Simulation summary

Compound	Symmetry	Functional	Remark	Enthalpy of formation [eV atom⁻¹]
intermetallic TiV3Ru8Ni4	I4/mmm	PET-OMat-S (machine-learned potential)	-	-0.20
MgAg3Ga3	R-3	hybrid DFT (HSE06)	doubtful: it includes the strain energy of another functional's geometry	-0.05
Co4GaSe8 (cobalt gallium selenide)	F-43m	PET-OMat-S (machine-learned potential)	-	-0.35
Fe3Pt6MnNi2	C2/m	hybrid DFT (HSE06)	not the ground state	-0.54
Cd3Hg4STe6	Cm	PET-MAD-S 1.6 (machine-learned potential)	-	-0.38
intermetallic TaRh	P4/nmm	DFT (PBEsol)	-	-0.40
intermetallic MnNi6Ga	P-6m2	DFT (r2SCAN)	doubtful	-0.20
K2PdZn2Cl8 (potassium palladium zinc chloride)	C2/m	rev-vdW-DF2	doubtful: it includes the strain energy of another functional's geometry	-1.36
intermetallic SrNiCu2Ga4	R-3m	BEEF-vdW	doubtful: it includes the strain energy of another functional's geometry	-0.26
Hf2SSe3	P2/m	r2SCAN+D3(BJ)	-	-1.64
intermetallic Pt7Sn3	C2/m	DFT (r2SCAN)	doubtful: it includes the strain energy of another functional's geometry	-0.35
intermetallic PdCu4	C2/m	DFT (r2SCAN)	-	-0.07
SnGeSi6	P-42m	PET-OMAD-S (machine-learned potential)	-	0.07
Tl5BiSe4	C2/m	PET-OMat-S (machine-learned potential)	-	-0.39
Zr6RuSi2 (zirconium ruthenium silicide)	P-62m	BLYP	-	-0.52
Sc2GeO5	C2/c	r2SCAN+rVV10	doubtful: it includes the strain energy of another functional's geometry	-3.18